DFT results

| Compound | Space group | System | Functional | Remark | Result |
|---|---|---|---|---|---|
| orthorhombic ordered Sn₀.₂₅Si₀.₇₅O₂ | Cmmm, orthorhombic | - | GW (G0W0@r2SCAN) | - | calculated E_gap 6.31 eV |
| B19 VPt | Pmma | -1.6% uniaxial strain along [010] | MACE-MPA-0 (machine-learned potential) | without LO-TO splitting | top zone-centre optical mode 221 cm⁻¹ |